According to LAK on r²SCAN geometries, a Ga atom (bonded to 4 O at 1.82 to 1.86 Å) in amorphous In-Ga-Zn oxide (In:Ga:Zn = 1:3:2) (defect-free, quenched sample 6) (remark: such values missed their lab check; a learned potential made the glass) has a quadrupole coupling C_Q of ⁷¹Ga of 22.8 MHz. At the LAK on r²SCAN geometries level, a Ga atom (bonded to 5 O; 3.74 Å from the defect) at an O vacancy (charge +2; the missing O was bonded to 3 Ga; nearest metals Ga at 2.0 Å, Ga at 2.2 Å, Ga at 2.3 Å, Ga at 3.2 Å and In at 3.5 Å) in a-In-Ga-O (cation ratio In:Ga = 1:1) (remark: such values missed their lab check; a learned potential made the glass; the sign means little, as η is near 1) shows a quadrupole coupling C_Q of ⁷¹Ga of 21.0 MHz. According to LAK on r²SCAN geometries, a Ga atom (bonded to 4 O; 3.55 Å from the defect) at interstitial H (charge -1; as H on metal; nearest metals Ga at 1.7 Å, Zn at 1.7 Å, Ga at 3.0 Å, Ga at 3.1 Å and Ga at 3.2 Å) in amorphous Ga-Zn oxide (Ga:Zn = 5:1) (remark: such values missed their lab check; a learned potential made the glass; usually not the lowest form at this charge; includes a lasting rearrangement of the glass) has a quadrupole coupling C_Q of ⁷¹Ga of -17.1 MHz. According to HSE06 on r²SCAN geometries, a Ga atom (bonded to 4 O; 2.36 Å from the defect) at an O vacancy holding two H (charge +2; as one H on metal and a hydroxyl; the missing O was bonded to 2 Ga and 1 Zn; nearest metals Zn at 1.7 Å, Ga at 1.8 Å, Ga at 3.0 Å, Ga at 3.1 Å and Ga at 3.6 Å) in a-Ga-Zn-O (cation ratio Ga:Zn = 1:1) (remark: such values missed their lab check; a learned potential made the glass; includes a lasting rearrangement of the glass) has a quadrupole coupling C_Q of ⁷¹Ga of 19.0 MHz. According to LAK on r²SCAN geometries, a Ga atom (bonded to 5 O at 1.84 to 2.02 Å) in amorphous In-Ga-Zn-O (In:Ga:Zn = 3:1:1) (no defects, quench #8) (remark: such values missed their lab check; a learned potential made the glass) has a quadrupole coupling C_Q of ⁷¹Ga of 12.8 MHz. At the LAK on r²SCAN geometries level, a Ga atom (bonded to 4 O at 1.78 to 1.89 Å) in amorphous form of Ga<sub>2</sub>O<sub>3</sub> (no defects, quench #8) (remark: such values missed their lab check; a learned potential made the glass) shows a quadrupole coupling C_Q of ⁷¹Ga of -23.6 MHz. According to LAK on r²SCAN geometries, a Ga atom (neighbours O at 1.90, 1.91, 1.97 and 2.08 Å; H at 1.59 Å; nearest metal Ga at 2.90 Å; 1.59 Å from the defect) at an O vacancy holding two H (charge +2; as one H on metal and a hydroxyl; the missing O was bonded to 2 Ga and 1 Zn; nearest metals Ga at 1.9 Å, Ga at 1.9 Å, Ga at 2.9 Å, Zn at 3.0 Å and Zn at 3.3 Å) in a-Ga-Zn-O (cation ratio Ga:Zn = 1:2) (remark: such values missed their lab check; a learned potential made the glass) has a quadrupole coupling C_Q of ⁷¹Ga of 16.8 MHz and a field-gradient asymmetry η of 0.85. According to r²SCAN with semicore states, a Ga atom (bonded to 4 O at 1.81 to 1.86 Å) in amorphous In-Ga-Zn-O (In:Ga:Zn = 2:1:3) (no defects, quench #5) (remark: such values missed their lab check; a learned potential made the glass) has a quadrupole coupling C_Q of ⁷¹Ga of 19.9 MHz. At the HSE06 on r²SCAN geometries level, a Ga atom (bonded to 5 O; to 4 O without the defect; 3.70 Å from the defect) at an O vacancy (charge 0; the missing O was bonded to 3 Ga; nearest metals Ga at 1.5 Å, Ga at 1.6 Å, Ga at 2.6 Å, Ga at 3.5 Å and Zn at 3.5 Å) in amorphous In-Ga-Zn-O (In:Ga:Zn = 1:4:1) (remark: such values missed their lab check; a learned potential made the glass) shows a quadrupole coupling C_Q of ⁷¹Ga of -33.2 MHz. At the HSE06 on r²SCAN geometries level, a Ga atom (bonded to 5 O; 3.56 Å from the defect) at an O vacancy (charge +2; the missing O was bonded to 2 Ga and 2 Zn; nearest metals Ga at 2.1 Å, Zn at 2.2 Å, Ga at 2.4 Å, Ga at 3.5 Å and Zn at 3.5 Å) in a-Ga-Zn-O (cation ratio Ga:Zn = 2:1) (remark: such values missed their lab check; a learned potential made the glass; includes a lasting rearrangement of the glass) shows a quadrupole coupling C_Q of ⁷¹Ga of -5.2 MHz. According to LAK on r²SCAN geometries, a Ga atom (bonded to 4 O at 1.87 to 1.91 Å) in a-In-Ga-O (cation ratio In:Ga = 1:2) (no defects, quench #5) (remark: such values missed their lab check; a learned potential made the glass) has a quadrupole coupling C_Q of ⁷¹Ga of 12.2 MHz. At the HSE06 on r²SCAN geometries level, a Ga atom (bonded to 4 O; to 5 O without the defect; 2.22 Å from the defect) at an O vacancy (charge 0; the missing O was bonded to 1 Ga and 3 Zn; nearest metals Zn at 1.5 Å, Ga at 2.2 Å, Zn at 2.4 Å, Zn at 2.6 Å and Ga at 3.1 Å) in amorphous In-Ga-Zn-O (In:Ga:Zn = 1:3:6) (remark: such values missed their lab check; a learned potential made the glass; it may ionize in a larger cell) shows a quadrupole coupling C_Q of ⁷¹Ga of 17.9 MHz. At the LAK on r²SCAN geometries level, a Ga atom (bonded to 5 O; 2.62 Å from the defect) at an O vacancy (charge +2; the missing O was bonded to 2 In, 1 Ga and 1 Zn; nearest metals In at 2.4 Å, In at 2.5 Å, Ga at 2.6 Å, Zn at 2.9 Å and Zn at 3.0 Å) in amorphous In-Ga-Zn-O (In:Ga:Zn = 3:2:1) (remark: such values missed their lab check; a learned potential made the glass) shows a quadrupole coupling C_Q of ⁷¹Ga of -14.6 MHz. At the LAK on r²SCAN geometries level, a Ga atom (bonded to 5 O; 3.93 Å from the defect) at an O vacancy holding one H (charge -1; as H on metal; the missing O was bonded to 2 In and 1 Ga; nearest metals Zn at 1.6 Å, Ga at 1.7 Å, In at 2.3 Å, In at 2.5 Å and In at 3.7 Å) in amorphous In-Ga-Zn oxide (In:Ga:Zn = 1:2:1) (remark: such values missed their lab check; a learned potential made the glass; metals trap two of the electrons, and in HSE06 such forms are almost never as stable as charge +1; the sign means little, as η is near 1) shows a quadrupole coupling C_Q of ⁷¹Ga of 18.1 MHz. At the r²SCAN with semicore states level, a Ga atom (bonded to 4 O at 1.80 to 1.89 Å) (the lower in coupling of 2 such) in a-In-Ga-O (cation ratio In:Ga = 2:1) (no defects, quench #6) (remark: such values missed their lab check; a learned potential made the glass) shows a quadrupole coupling C_Q of ⁷¹Ga of 18.1 MHz. At the r2SCAN level, a Ga atom (bonded to 4 O; 3.55 Å from the defect) at an O vacancy with one H 2.1 Å away (charge -1; as H on metal; the missing O was bonded to 1 Ga and 3 Zn; the metals nearest to the vacant site are Ga at 1.7 Å, Zn at 1.8 Å, Zn at 2.0 Å, Zn at 2.6 Å and Zn at 2.7 Å) in amorphous InGaZnO4 (cooled at 270 K/ps) (remark: such values missed their lab check; a learned potential made the glass; it may ionize in a larger cell; metals trap two of the electrons, and in HSE06 such forms are almost never as stable as charge +1; includes a lasting rearrangement of the glass; the sign means little, as η is near 1) shows a quadrupole coupling C_Q of ⁷¹Ga of -12.8 MHz and a field-gradient asymmetry η of 0.98. According to HSE06 on r²SCAN geometries, a Ga atom (bonded to 6 O; 3.92 Å from the defect) at an O vacancy (charge 0; the missing O was bonded to 3 Ga; nearest metals Ga at 1.4 Å, Ga at 1.8 Å, Ga at 2.2 Å, Ga at 3.4 Å and Ga at 3.4 Å) in a-In-Ga-O (cation ratio In:Ga = 1:5) (remark: such values missed their lab check; a learned potential made the glass) has a quadrupole coupling C_Q of ⁷¹Ga of 19.6 MHz. According to LAK on r²SCAN geometries, a Ga atom (bonded to 5 O; 3.83 Å from the defect) at an O vacancy holding one H (charge +1; as H on metal; the missing O was bonded to 2 In and 2 Ga; nearest metals In at 2.1 Å, Ga at 2.2 Å, Ga at 2.4 Å, In at 2.5 Å and Zn at 2.9 Å) in amorphous In-Ga-Zn-O (In:Ga:Zn = 2:3:1) (remark: such values missed their lab check; a learned potential made the glass) has a quadrupole coupling C_Q of ⁷¹Ga of 20.3 MHz. At the r2SCAN level, a Ga atom (bonded to 5 O; 3.51 Å from the defect) at interstitial H (charge -1; as H on metal; nearest metals In at 1.8 Å, In at 1.9 Å, Zn at 2.7 Å, Zn at 3.0 Å and In at 3.2 Å) in amorphous In-Ga-Zn-O (In:Ga:Zn = 2:1:1) (remark: such values missed their lab check; a learned potential made the glass; usually not the lowest form at this charge) shows a quadrupole coupling C_Q of ⁷¹Ga of -10.8 MHz and a field-gradient asymmetry η of 0.64. At the r2SCAN level, a Ga atom (neighbours O at 1.81, 1.86, 1.91, 2.07 and 2.15 Å; nearest metal Ga at 2.79 Å; 2.67 Å from the defect) at interstitial H (charge +1; as a hydroxyl; nearest metals Zn at 2.5 Å, Zn at 2.5 Å, Ga at 2.7 Å, Zn at 2.9 Å and Zn at 3.3 Å) in a-Ga-Zn-O (cation ratio Ga:Zn = 1:5) (remark: such values missed their lab check; a learned potential made the glass) shows a quadrupole coupling C_Q of ⁷¹Ga of 23.3 MHz and a field-gradient asymmetry η of 0.30. According to LAK on r²SCAN geometries, a Ga atom (bonded to 4 O; 2.94 Å from the defect) at an O vacancy holding one H (charge -1; as H on metal; the missing O was bonded to 2 In, 1 Ga and 1 Zn; nearest metals Zn at 2.0 Å, In at 2.2 Å, In at 2.3 Å, Ga at 2.5 Å and Ga at 3.3 Å) in amorphous In-Ga-Zn-O (In:Ga:Zn = 4:1:1) (remark: such values missed their lab check; a learned potential made the glass; it may ionize in a larger cell; metals trap two of the electrons, and in HSE06 such forms are almost never as stable as charge +1) has a quadrupole coupling C_Q of ⁷¹Ga of 14.3 MHz.